formula & symmetry & case & theory & remark & result & measured \\
\hline
Cs$_2$InCl$_4$ & Cmmm & - & r²SCAN+rVV10 & - & theoretical least direct gap 1.67 eV & - \\
Li$_2$PtP & F$\bar{4}$3m & - & DFT (PBEsol) & - & density 8.16 g/cm³; states at Fermi level 0.31 per eV per atom & - \\
K$_2$Li$_2$(SeO$_3$)(SeO$_4$) & Pc & - & r2SCAN meta-GGA & - & theoretical band gap 4.22 eV & - \\
Li$_2$BeSi & P6$_3$/mmc & - & r2SCAN meta-GGA & - & net magnetic moment 0.00 μB/atom & - \\
ScGa$_2$Al$_3$ & P4/mmm & - & DFT (PBEsol) & - & formation energy -0.33 eV/atom & - \\
MgB$_2$N$_2$ & P6$_3$/mmc & - & r2SCAN meta-GGA & - & volume 7.2 Å³/atom & - \\
ordered YTe$_{0.5}$Se$_{1.5}$ & Imm2 & wavelength: 633, thickness: 10 & r2SCAN meta-GGA & - & yellowness b* 19; chroma C* 19; share of sunlight that a flat surface absorbs 63 %; transmittance of daylight through a film 10 nm thick 76 %; width of the hyperbolic range of photon energy 1.89 eV; contrast of the reflectance between polarisations at 633 nm 41 points & - \\
CaMg$_2$P$_2$ & P$\bar{3}$m1 & - & a calculation of effective masses (r²SCAN on HSE06's structure, without spin-orbit coupling) & - & hole mass in the lightest direction 0.25 mₑ; hole mass in the heaviest direction 1.18 mₑ; holes' distance to the next band at their edge 0.14 eV; electrons' least distance to the next band, among the states near their edge 1.30 eV; holes' least distance to the next band, among the states near their edge 0.05 eV & - \\
As2S3 & C2 & - & r²SCAN+rVV10 & - & net magnetic moment 0.00 μB/atom & - \\
Li$_2$TmTl$_5$ & P4/mmm & compare: mixture & RPBE & 4f levels left out & volume in RPBE 25.67 Å³ per atom; formation energy in RPBE -0.133 eV per atom & - \\
alpha-GeS & - & - & r²SCAN+rVV10 & - & density 4.12 g/cm³; energy above competing phases 20 meV/atom; cohesive energy 3.85 eV/atom & density 4.24 g/cm³ (orthorhombic, single crystal, calculated from X-ray cell), cohesive energy 715 kJ/mol (heats of formation) \\
KZnHF2 & P4/mmm & - & r2SCAN meta-GGA & - & formation energy -1.95 eV/atom & - \\
LuY$_2$BeB$_5$ & Amm2 & - & r2SCAN meta-GGA & - & formation energy -0.53 eV/atom & - \\
Rb2ZnTiO4 & I-4 & - & HSE06 hybrid DFT & - & theoretical band gap 5.32 eV & - \\
Ga3Al & Pm-3m & - & r2SCAN meta-GGA & - & formation energy 0.13 eV/atom & - \\
ordered MoSe$_{1.5}$S$_{0.5}$ & P$\bar{6}$m2 & - & HSE06 hybrid DFT & - & theoretical least direct gap 1.90 eV & - \\